First-principles data

bare Mo(110), ordered monolayer of the phosphonic acid C11H25O3P (R-PO(OH)2 → RPO3H* + ½ H2, R = undecyl) | optB88-vdW on rev-vdW-DF2 geometries (remark: not checked against measurements; a small difference, which magnifies errors) | ΔE per added molecule (3.58 → 4.09 molecules/nm², ΔE < 0 favorable) -5.2 eV | ΔE per added molecule (4.09 → 4.77 molecules/nm², ΔE < 0 favorable) -4.9 eV
bare m-WO₃(001) surface, ordered monolayer of the amine C6H7N (R-NH2 → RNH2*, R = phenyl) | BEEF-vdW on rev-vdW-DF2 geometries (remark: not checked against measurements; a small difference, which magnifies errors) | ΔE per added molecule (1.84 → 3.69 molecules/nm², ΔE < 0 favorable) -0.9 eV
hydroxylated (0001) surface of α-quartz SiO₂ (geminal silanols, 9.7 OH/nm²), ordered monolayer of the silanetriol C8H20O3Si (O-H* + R-Si(OH)3 → O-Si(OH)2R* + H2O, R = octyl) | BEEF-vdW on rev-vdW-DF2 geometries (remark: not checked against measurements; the silanes aren't cross-linked; a small difference, which magnifies errors) | ΔE per added molecule (3.25 → 4.87 molecules/nm², ΔE < 0 favorable) -0.8 eV
bare m-HfO₂(1̄11) surface, ordered monolayer of the phosphonic acid C4H11O3P (R-PO(OH)2 → RPO3H* + H*, R = butyl, H* on a surface anion) | rev-vdW-DF2 (remark: not checked against measurements; a small difference, which magnifies errors; at one density or more, a proton has passed between the heads, so the equation gives their average form; at one density or more, protons moved, so the layer isn't quite the equation's product) | ΔE per added molecule (2.29 → 4.58 molecules/nm², ΔE < 0 favorable) -2.1 eV
a-Al₂O₃ (7.2 OH/nm²), inhibitor layer of tris(dimethylamino)(methyl)silane (bound by SiMe(NMe2)3 + H* → SiC5H15N2* + C2H7N), A = 1.11 nm² per cell | ωB97M-V//r²SCAN+rVV10 (remark: r2SCAN+rVV10 missed its lab check on layers' densities and losses; one patch of a glass that a learned potential made; the slab has a lower form) | incremental reaction energy per molecule from 0 to 0.9 molecules per nm² -1.51 eV
bare m-ZrO₂(1̄11) surface, ordered monolayer of the thiol C18H38S (R-SH → RS* + H*, R = octadecyl, H* on a surface anion) | r²SCAN+rVV10 on rev-vdW-DF2 geometries (remark: not checked against measurements; a small difference, which magnifies errors; at one density or more, protons moved, so the layer isn't quite the equation's product) | ΔE per added molecule (2.25 → 4.51 molecules/nm², ΔE < 0 favorable) -2.3 eV
clean Cu(111), ordered monolayer of the phosphonic acid C8H19O3P (R-PO(OH)2 → RPO3* + H2, R = octyl) | optB88-vdW on rev-vdW-DF2 geometries (remark: not checked against measurements; a small difference, which magnifies errors) | ΔE per added molecule (3.64 → 4.55 molecules/nm², ΔE < 0 favorable) -3.4 eV
bare Ru(0001), ordered monolayer of the thiol C6H6S (R-SH → RS* + ½ H2, R = phenyl) | optB88-vdW on rev-vdW-DF2 geometries (remark: not checked against measurements; a small difference, which magnifies errors) | ΔE per added molecule (3.17 → 3.97 molecules/nm², ΔE < 0 favorable) -2.0 eV | ΔE per added molecule (3.97 → 4.54 molecules/nm², ΔE < 0 favorable) -2.3 eV
bare W(110), inhibitor layer of FC6H4NH2 (bound by FC6H4NH2 → C6H5NF* + ½ H2), 1.48 nm² cell | optB88-vdW//r²SCAN+rVV10 (remark: r2SCAN+rVV10 missed its lab check on layers' densities and losses) | incremental reaction energy per molecule from 0 to 0.7 molecules per nm² -2.44 eV | incremental reaction energy per molecule from 0.7 to 1.3 molecules per nm² -2.70 eV | incremental reaction energy per molecule from 1.3 to 2 molecules per nm² -1.55 eV | incremental reaction energy per molecule from 2 to 2.7 molecules per nm² -1.94 eV | incremental reaction energy per molecule from 2.7 to 3.4 molecules per nm² -0.40 eV
bare Au(111), ordered monolayer of the phosphonic acid C8H19O3P (R-PO(OH)2 → RPO3H* + ½ H2, R = octyl) | rev-vdW-DF2 (remark: not checked against measurements; without the herringbone reconstruction; a small difference, which magnifies errors) | ΔE per added molecule (3.43 → 3.92 molecules/nm², ΔE < 0 favorable) -0.9 eV | ΔE per added molecule (3.92 → 4.58 molecules/nm², ΔE < 0 favorable) -1.3 eV
clean Rh(111), ordered monolayer of the thiol C12H26S (R-SH → RS* + ½ H2, R = dodecyl) | r²SCAN+rVV10 on rev-vdW-DF2 geometries (remark: not checked against measurements; a small difference, which magnifies errors) | ΔE per added molecule (4.02 → 4.60 molecules/nm², ΔE < 0 favorable) -2.7 eV | ΔE per added molecule (4.60 → 5.36 molecules/nm², ΔE < 0 favorable) -1.6 eV
clean Ag(111), ordered monolayer of the carboxylic acid C19H38O2 (R-COOH → RCOO* + ½ H2, R = octadecyl) | optB88-vdW on rev-vdW-DF2 geometries (remark: not checked against measurements; a small difference, which magnifies errors) | ΔE per added molecule (3.97 → 4.63 molecules/nm², ΔE < 0 favorable) -2.3 eV | ΔE per added molecule (4.63 → 5.56 molecules/nm², ΔE < 0 favorable) -2.9 eV